According to r2SCAN with semicore states, a Ga atom (bonded to 4 O at 1.84 to 1.89 Å) in amorphous In-Ga oxide (In:Ga = 1:5) (defect-free, quenched sample 2) (remark: such values missed their lab check; a learned potential made the glass) has a C_Q(⁷¹Ga) of -15.8 MHz.
At the HSE06 on r2SCAN geometries level, a Ga atom (bonded to 4 O; 2.65 Å from the defect) at interstitial H (charge -1; as H on metal; nearest metals Ga at 1.7 Å, Zn at 1.9 Å, Ga at 2.4 Å, Ga at 2.6 Å and Ga at 3.2 Å) in amorphous InGaZnO₄ cooled from the melt at 3 K/ps (remark: such values missed their lab check; a learned potential made the glass; usually not the lowest form at this charge) shows a C_Q(⁷¹Ga) of 19.0 MHz.
According to r2SCAN, a Ga atom (bonded to 4 O; 3.93 Å from the defect) at an O vacancy holding one H (charge -1; as H on metal; the missing O was bonded to 4 Ga; nearest metals Ga at 1.9 Å, Ga at 2.1 Å, Ga at 2.2 Å, Ga at 2.3 Å and Ga at 3.2 Å) in amorphous-phase Ga₂O₃ (remark: such values missed their lab check; a learned potential made the glass; metals trap two of the electrons, and in HSE06 such forms are almost never as stable as charge +1) has a C_Q(⁷¹Ga) of 12.4 MHz and a quadrupolar asymmetry of 0.52.
According to LAK on r2SCAN geometries, a Ga atom (with a share of the trapped electrons; neighbours O at 1.83, 1.86 and 2.04 Å; nearest metal Ga at 2.41 Å; 1.7 Å from the defect) at an O vacancy holding one H (charge -1; as H on metal; the missing O was bonded to 1 In, 2 Ga and 1 Zn; nearest metals Ga at 1.7 Å, Ga at 1.7 Å, Zn at 1.9 Å, In at 2.6 Å and Ga at 3.2 Å) in In-Ga-Zn oxide (amorphous, 1:3:6 metal atomic ratio) (remark: such values missed their lab check; a learned potential made the glass; metals trap two of the electrons, and in HSE06 such forms are almost never as stable as charge +1) has a C_Q(⁷¹Ga) of 31.1 MHz and a quadrupolar asymmetry of 0.58.
At the HSE06 on r2SCAN geometries level, a Ga atom (bonded to 5 O at 1.84 to 2.32 Å) in In-Ga-Zn oxide (amorphous, 4:2:3 metal atomic ratio) (defect-free, quenched sample 1) (remark: such values missed their lab check; a learned potential made the glass) shows a C_Q(⁷¹Ga) of -18.9 MHz.
According to LAK on r2SCAN geometries, a Ga atom (bonded to 4 O; to 5 O without the defect; 2.03 Å from the defect) at an O vacancy holding one H (charge +1; as H on metal; the missing O was bonded to 1 In and 2 Ga; nearest metals Ga at 1.9 Å, Ga at 2.0 Å, In at 2.3 Å, In at 3.3 Å and Ga at 3.5 Å) in a-In-Ga-O (cation ratio In:Ga = 1:2) (remark: such values missed their lab check; a learned potential made the glass) has a C_Q(⁷¹Ga) of -27.6 MHz.
At the LAK on r2SCAN geometries level, a Ga atom (bonded to 4 O; 3.31 Å from the defect) at an O vacancy (charge 0; the missing O was bonded to 4 Zn; nearest metals Zn at 1.4 Å, Zn at 1.9 Å, Zn at 1.9 Å, Ga at 3.3 Å and Zn at 3.5 Å) in amorphous Ga-Zn oxide (Ga:Zn = 1:5) (remark: such values missed their lab check; a learned potential made the glass; the sign means little, as η is near 1) shows a C_Q(⁷¹Ga) of -16.9 MHz.
According to r2SCAN with semicore states, a Ga atom (bonded to 5 O at 1.85 to 1.97 Å) in In-Ga-Zn oxide (amorphous, 2:3:1 metal atomic ratio) (defect-free, quenched sample 2) (remark: such values missed their lab check; a learned potential made the glass; the sign means little, as η is near 1) has a C_Q(⁷¹Ga) of 9.8 MHz.
According to r2SCAN, a Ga atom (bonded to 4 O; 3.39 Å from the defect) at an O vacancy (charge +2; the missing O was bonded to 2 In and 1 Ga; nearest metals In at 2.4 Å, In at 2.5 Å, Ga at 3.0 Å, In at 3.2 Å and Ga at 3.4 Å) in amorphous In-Ga oxide (In:Ga = 3:1) (remark: such values missed their lab check; a learned potential made the glass) has a C_Q(⁷¹Ga) of -15.2 MHz and a quadrupolar asymmetry of 0.72.
According to r2SCAN with semicore states, a Ga atom (bonded to 5 O at 1.86 to 2.06 Å) in In-Ga-Zn oxide (amorphous, 1:2:1 metal atomic ratio) (defect-free, quenched sample 1) (remark: such values missed their lab check; a learned potential made the glass) has a C_Q(⁷¹Ga) of -12.3 MHz.
According to r2SCAN, a Ga atom (bonded to 5 O; 3.66 Å from the defect) at interstitial H (charge +1; as a hydroxyl; nearest metals Zn at 2.4 Å, Ga at 2.6 Å, Ga at 2.6 Å, Zn at 2.8 Å and Zn at 2.8 Å) in a-Ga-Zn-O (cation ratio Ga:Zn = 5:1) (remark: such values missed their lab check; a learned potential made the glass; the sign means little, as η is near 1) has a C_Q(⁷¹Ga) of -7.8 MHz and a quadrupolar asymmetry of 0.94.
According to LAK on r2SCAN geometries, a Ga atom (bonded to 4 O; 3.78 Å from the defect) at an O vacancy (charge 0; the missing O was bonded to 1 In and 2 Ga; nearest metals Ga at 1.5 Å, Ga at 1.6 Å, In at 2.3 Å, In at 3.5 Å and Ga at 3.6 Å) in a-In-Ga-O (cation ratio In:Ga = 1:1) (remark: such values missed their lab check; a learned potential made the glass; includes a lasting rearrangement of the glass) has a C_Q(⁷¹Ga) of 25.1 MHz.